Calculated properties

At the GGA-PBE level, GaAl2AsSb2 (P3m1) (biaxial ε∥ = -2.25%, (0001) plane) shows a lowest optical phonon at the zone centre (negative if imaginary) of 42.14 cm⁻¹.
At the DFT-LDA level, Ni2STe (R3m) (biaxial ε∥ = -3.6%, (0001) plane) shows a density of states within about 0.2 eV of the Fermi level of 0.542 states/eV per atom, a mean Fermi velocity of 5.541 10⁵ m/s, an energy relative to the unstrained cell of 24.90 meV/atom and a mean in-plane stress, positive in tension of -6.397 GPa.